Calculated properties

PET-MAD-S 1.6+D3(BJ) (machine-learned potential) gives HfPtS4 in P2/m a shear modulus (Hill average) of 24.53 GPa, a Young's modulus (Hill average) of 61.00 GPa and a Poisson's ratio (Hill average) of 0.243.